Simulation summary

| Formula | Symmetry | System | Theory | Result |
|---|---|---|---|---|
| YScO3 | P63cm | Y vacancy, site 4b at 1/3 2/3 0.04 | r2SCAN with HSE06 band edges | charge-state transition level (3+/2+) referenced to the VBM 0.30 eV; charge-state transition level (3+/2+) under the CBM 4.57 eV; charge-state transition level (2+/+) referenced to the VBM 0.77 eV; charge-state transition level (2+/+) under the CBM 4.11 eV; charge-state transition level (2-/3-) referenced to the VBM 1.76 eV; charge-state transition level (2-/3-) under the CBM 3.12 eV |
| Fe2Si | P-3m1 | (0001) surface, ending in half a plane of Fe over Si | r2SCAN | surface energy 1.8 J/m^2 |
| Sn2Zn2Ba | P4/nmm | neutral tin vacancy (V_Sn), Wyck. 2b, frac. coords. 0.75 0.25 0.5, Sn-rich environment | r2SCAN | unrelaxed formation energy E_f 1.05 eV |
| La2OSeF2 | R-3m | (10-14) facet, F termination above La, from the bulk band edges | r2SCAN | EA 2.2 eV |
| InMg2LiSe4 | Pmn21 | indium-site tin (Sn_In) | r2SCAN+rVV10 with HSE06 band edges | unpaired electron number in the q = +1 state 0.00; unpaired electron number in the q = 0 state 1; unpaired electron number in the q = -1 state 0.00 |
| SnFeAg2Se4 | Pmn21 | (110) facet, FeSe termination above Se | r2SCAN+rVV10 | surface energy 0.4 J/m^2 |
| AuAgO2 | P21/c | silver vacancy (V_Ag), chemical potentials set by the host's decomposition products | r2SCAN with HSE06 band edges | formation energy for E_F in the middle of the band gap 0.97 eV |
| AlN | - | boron–carbon defect pair (B_Al–C_N) | r2SCAN | charge-state transition level (2+/0) referenced to the VBM 0.48 eV; acceptor ionization energy (0/-) 1.51 eV |